Simulation summary

Compound & Case & Theory & Remark & Bond-averaged H-O ICOHP for added H atoms with O coordination number 1 [eV] & Average H–O ICOBI of added H atoms coordinated to 1 O \\
\hline
α-quartz SiO2(10-10) with 7.6 vicinal silanols per nm², after adsorbing 0.8 HF per nm² & 1.31 nm² surface cell & r2SCAN+rVV10 & from a provisional projection & -9.26 & 0.82 \\